Computed values

Task: estimate the r2SCAN ΔSCF result for a Ga atom (neighbours O at 1.87, 1.94 and 1.94 Å; H at 1.59 Å; nearest metal Zn at 2.81 Å; 1.59 Å from the defect) at interstitial H (charge -1; as H on metal; nearest metals Ga at 1.6 Å, Ga at 2.3 Å, Zn at 2.6 Å, Zn at 3.1 Å and Zn at 3.3 Å) in amorphous phase of In-Ga-Zn-O with 1:3:6 cation stoichiometry (remark: not checked against measurements; a learned potential made the glass; usually not the lowest form at this charge; without the cell's charged background, about 0.2 eV higher per unit of positive charge).
Answer: ΔEB(Ga 2p) with respect to the pristine-film Ga average -0.22 eV

Q: What does DFT-r2SCAN give for an O atom (bonded to 4 In; 2.63 Å from the defect) at interstitial H (charge -1; as a hydroxyl; nearest metals In at 2.5 Å, In at 2.7 Å, In at 2.7 Å, In at 2.7 Å and In at 2.8 Å) in indium gallium oxide (amorphous, 3 In per 1 Ga) (remark: not checked against measurements; a learned potential made the glass; it may ionize in a larger cell; metals trap two of the electrons, and in HSE06 such forms are almost never as stable as charge +1; without the cell's charged background, about 0.2 eV higher per unit of positive charge; with the core hole its sign may differ)?
A: The O 1s binding energy shift in the initial-state approximation, relative to the O mean in the pristine film is -0.19 eV and the initial-state chemical shift of the O 1s XPS binding energy from the same atom's defect-free value is -0.04 eV.

Task: estimate the rev-vdW-DF2 result for an adlayer of tmeda on Ni-terminated δ-Ni2Si(100) (axes b < a < c) (1.57 nm² cell, tmeda: tetramethylethylenediamine).
Answer: φ (coverage 2.5 nm⁻²) 2.61 eV and layer-averaged Bader charge of the adsorbates at a surface density of 2.5 nm⁻² 0.03 e

Q: What does B3LYP-D4/C-PCM give for Zr–O bond scission in Zr(OH)3-OZr(OH)3, a molecular model of ZrO2, via acidic hydrolysis with H3O⁺ in water (3 further explicit waters, etchant at 1 mol/L, hydrolysis) (remark: this method missed its lab check; the metal has fewer neighbors than in many solids, so may react far more easily than its film; the metal may hold too few waters; ωB97M-V's barriers on metals are below measured ones; forms with a further bridge, which can be much lower, were left out)?
A: The ΔG(lower → upper point) at T = 25 °C using the barrier-determining pair from ωB97M-V is 54.2 kJ mol⁻¹.

Task: estimate the HISS result for an O vacancy in amorphous In-Zn oxide (In:Zn = 2:1) (168-atom sample no. 8) (remark: a learned potential made the glass; not checked against measurements).
Answer: energy of the conduction band minimum relative to the (+2/0) transition level, between each charge state's most favourable site -0.33 eV

Q: What does DFT-PBEsol give for interstitial Cl at the 1/2⟨111⟩ edge dislocation in Mo [Im-3m] (Burgers vector 1/2⟨111⟩, line along ⟨112⟩, glide plane (110), one defect per 7.7 Å of line)?
A: The shortest bond length of Cl at the dislocation core is 2.28 Å, the net charge of Cl at the dislocation core from Löwdin population analysis is 0.29 e, the core-centre distance of the minimum-energy site is 1.5 Å and the excess Voronoi volume of its most stable site in the clean dislocation core is 6.9 %.

Task: estimate the ωB97M-V//ωB97X-D3(BJ) result for the electron-induced loss of a singly charged hydrogen cation from gas-phase SiH3(OCH2CF3) leaving neutral SiH2(OCH2CF3) and 2 free electrons (remark: not checked against measurements).
Answer: thermochemical threshold Eth(0 K) 17.40 eV

Task: estimate the DFT-r2SCAN result for w-GaN:Sc with Sc at 8.33% of cation sites ((0001) film at +2% biaxial strain, one quasi-random Ga44Sc4N48 cell) (remark: not checked against measurements).
Answer: lattice constant a 3.277 Å and cell length c 5.137 Å

Q: What does r2SCAN+rVV10//rev-vdW-DF2 give for C/PtSi(011), Si-terminated, axes b < a < c (1.58 nm² cell) (remark: not checked against measurements; the surface itself rearranges)?
A: The average formation energy per adsorbate at a coverage of 10.1 nm⁻², relative to gas-phase CH4 and H2 is 3.51 eV.

Task: estimate the DFT-r2SCAN result for an O vacancy plus 2 H near the a-SiO2/a-InGaZnO4 heterointerface, model 2 (0.5 Å into the amorphous InGaZnO4 from interface 2) (remark: one site in one model; shallow levels aren't counted; the passivant doesn't stay bonded at the defect; a nearby site is lower; a lower state of another sort isn't counted; includes a wider rearrangement of the stack).
Answer: charge state stable throughout the band gap of amorphous InGaZnO4 4 e

Task: estimate the rev-vdW-DF2//PBE0-D3(BJ) result for the gas-phase reaction SiH2Br2 → SiHBr2 + H (remark: not checked against measurements).
Answer: reaction enthalpy ΔrH at T = 298 K 359.0 kJ mol⁻¹

Task: estimate the ωB97M-V//ωB97X-D3(BJ) result for gaseous YCl3(C2H4) (name: trichloro(ethylene)yttrium).
Answer: C 2p character of the excess-electron orbital in the relaxed anion 71 %, Y 4d character of the excess-electron orbital in the relaxed anion 12 %, weight of the relaxed anion's excess-electron orbital outside the span of the occupied free-atom shells 9 % and √⟨r²⟩ of the excess-electron orbital at the anion's equilibrium structure 1.8 Å

Task: estimate the one-shot HSE06 on r2SCAN+rVV10 orbitals and geometries result for a freestanding (001)-oriented ZrO2 thin film 8 cation layers thick, cut from the ferroelectric orthorhombic Pca2_1 phase (polar axis c, in-plane lattice relaxed, with areas as cut, bare, faces named by its polarization as cut) (remark: not checked against measurements; the film left that phase as it relaxed, and what it became depends on the search; the k-mesh can miss a band edge).
Answer: surface ionization energy at the positive end of the polarization 8.48 eV, ionization energy (IE) at the face with negative polarization charge 8.48 eV, EA (positive polar face) 3.06 eV, P− surface electron affinity 3.05 eV and calculated Eg (counting any surface states) 5.42 eV

Q: What does HSE06-D3(BJ)//r2SCAN+rVV10 give for the reaction N-H* + Ru(EtCp)2 → N-Ru(EtCp)* + EtCpH (Ru(EtCp)2 = bis(ethylcyclopentadienyl)ruthenium) at a full inhibitor layer of acetic acid (bound by AcOH + NH2* → C2H3O2* + NH3; 4.3 per nm²) on amorphous Si3N4 with 4.3 NH2 and 4.3 NH per nm² (1.16 nm² cell) (remark: not checked against measurements; a spectator ligand has slipped on or left its metal; its edge-sharing tetrahedra may be unusually reactive; one patch of a glass that a learned potential made; the slab has a lower form)?
A: The transition-state energy relative to the separated reactants is 2.55 eV, the surface reaction barrier starting from the adsorbed state is 3.36 eV and the shift of the transition-state energy by the inhibitor, inhibited less uninhibited surface, each at its best site is 0.87 eV.

Q: What does LAK on r2SCAN geometries give for an O atom (bonded to 1 In and 2 Ga; to 2 In and 1 Ga without the defect; 1.85 Å from the defect) at an O vacancy holding one H (charge +1; as H on metal; the missing O was bonded to 1 In and 2 Ga; nearest metals Ga at 1.5 Å, Ga at 2.0 Å, In at 2.5 Å, In at 3.2 Å and Ga at 3.6 Å) in amorphous InGaZnO4 (cooled at 3 K/ps) (remark: such values missed their lab check; a learned potential made the glass; includes a lasting rearrangement of the glass)?
A: The electric quadrupole coupling constant C_Q of the O-17 nucleus is 5.36 MHz.

Task: estimate the B2GP-PLYP-D3(BJ)//ωB97X-D3(BJ) result for gaseous Co(NMe2)2 (name: bis(dimethylamido)cobalt) (remark: not checked against measurements; a ground state's spin is unsure).
Answer: adiabatic ionisation energy 6.39 eV

Q: What does r2SCAN+rVV10 give for the reaction aniline → C6H6N* + H* (by C-H scission) on clean Ru(0001) (1.01 nm² cell)?
A: The dTS(C–H) of the bond cleaved in the reaction is 1.64 Å and the lower limit of the transition-state imaginary frequency is 890 1/cm.

Q: What does r2SCAN+rVV10//rev-vdW-DF2 give for the elementary step COH* → CO* + H* on β-Mo2N(001) (Mo/N termination) (remark: not checked against measurements)?
A: The ΔE of reaction with adsorbates at infinite separation is -0.72 eV.

Task: estimate the binary-encounter-Bethe (BEB) theory on Hartree-Fock orbitals with an ωB97M-V threshold result for gaseous SiI2 (name: diiodosilylene) (remark: not checked against measurements).
Answer: kiz (Maxwellian, Te = 2 eV) 8.4e-16 m³/s, kiz (Maxwellian, Te = 3 eV) 5.8e-15 m³/s, kiz (Maxwellian, Te = 5 eV) 3.1e-14 m³/s and kiz (Maxwellian, Te = 10 eV) 1.3e-13 m³/s

Q: What does RPBE + harmonic transition-state theory on rescaled rev-vdW-DF2 geometries and vibrations give for N diffusion into the Al-terminated Al3Ta(110) surface (1.4 N atoms/nm², from its most stable site up to 2.15 Å deep to that 2.15 to 4.3 Å deep) (remark: not checked against measurements)?
A: The common logarithm of the first-order rate constant (s⁻¹) at 200 °C is -0.3, the common logarithm of the first-order rate constant (s⁻¹) at 300 °C is 2.0 and the common logarithm of the first-order rate constant (s⁻¹) at 400 °C is 3.6.

Q: What does ωB97M-V//PBE0-D3(BJ) give for the gas-phase reaction ZnH(NHtBu) → Zn + tBuNH2 (remark: not checked against measurements; spin-contaminated)?
A: The one-step enthalpic barrier at 298 K is 271.9 kJ mol⁻¹, the Δ‡G (one step, 298 K, 1 bar) is 271 kJ mol⁻¹, the Δ‡G (one step, 500 K, 1 bar) is 270 kJ mol⁻¹ and the Δ‡G (one step, 700 K, 1 bar) is 271 kJ mol⁻¹.

Q: What does ωB97M-V//ωB97X-D3(BJ) give for gaseous SnCl2(OH)2 (name: dichlorodihydroxotin)?
A: The change in cation energy upon geometry optimization from the neutral structure is -1.12 eV and the E(anion, optimized) − E(anion, neutral geometry) is -1.35 eV.

Q: What does DFT-r2SCAN give for an In atom (bonded to 6 O; 3.88 Å from the defect) at an O vacancy (charge 0; the missing O was bonded to 3 In; nearest metals In at 1.5 Å, In at 1.8 Å, In at 3.0 Å, In at 3.6 Å and In at 3.7 Å) in amorphous In2O3 (remark: such values missed their lab check, which had only other elements; a learned potential made the glass)?
A: The ¹¹⁵In NMR quadrupolar coupling parameter C_Q is 116 MHz and the asymmetry parameter η of the electric field gradient tensor is 0.58.

Task: estimate the CCSD(T)//ωB97X-D3(BJ) result for the gas-phase dissociative electron attachment e⁻ + SeH(vinyl) → Se(vinyl)⁻ + H (remark: not checked against measurements).
Answer: thermochemical threshold Eth(0 K) 1.03 eV